Calculated properties

According to DFT-r2SCAN, Si at the (11-21)[1-100] symmetric tilt grain boundary in hcp Ru (substituting for Ru 1.9 Å from the boundary plane, one solute atom per 0.84 nm²) (remark: this method missed its lab check) has a dopant or impurity segregation energy, bulk Ru substitutional site as zero (negative if trapped) of -0.43 eV.